formula, space group, case, functional, remark, electron work function [eV]
CoAg2Al2 intermetallic, R3m, "(11-20) face, film thickness 4.2 Å", r²SCAN, -, 4.45
Mg4SnSb (magnesium tin antimonide), P4/mmm, "(101) face, film thickness 15.7 Å", LDA, -, 3.12
Ni2AgIn, P-3m1, "(10-10) surface, 10.2 Å film", GGA-PBEsol, -, 4.24
VHfTaC3 (vanadium hafnium tantalum carbide), I4mm, "(110) face, film thickness 6.6 Å", r²SCAN, -, 3.42
(100) Sn2Ge3C surface, Imm2, film thickness 5.8 Å, GGA-PBEsol, -, 4.59
BaCuSnSb (barium copper tin antimonide), Cmcm, "(100) face, film thickness 11.8 Å", r²SCAN+rVV10, -, 3.42
YCuIn intermetallic, P-62m, "(10-10) face, film thickness 12.9 Å", SG4, -, 3.21
Nb3WMo2 intermetallic, Cm, "(010) face, film thickness 4.8 Å", r²SCAN, -, 3.71
MoPt2Si2Ge, Pmc21, "(010) surface, 9.3 Å film", r²SCAN+D3(BJ)-ATM+SOC, -, 4.19
(110) Z-phase CrTaN surface, -, film thickness 8.5 Å, r²SCAN, -, 3.68
(110) fluorite-type Sn2Pt surface, Fm-3m, film thickness 11.4 Å, vdW-DF3-opt1, -, 4.63
Pt6Ni5Si (platinum nickel silicide), Cmmm, "(010) face, film thickness 5.8 Å", LDA, -, 5.43
BaSrIn intermetallic, -, "(110)-oriented film, approx. thickness 14 Å, Ca instead of the outermost Ba", r²SCAN, -, 2.87
FeCoPt intermetallic, I4mm, "(110) face, film thickness 9.5 Å", HSE, -, 4.59
PtBi2 intermetallic, Pnnm, "(110) face, film thickness 8.6 Å", HSE, -, 4.27
Pd4Au3 intermetallic, -, "(001)-oriented film, parent-cubic {110} orientation, thickness of about 10 Å, with replacement of the outermost palladium by nickel", r²SCAN, doubtful, 4.07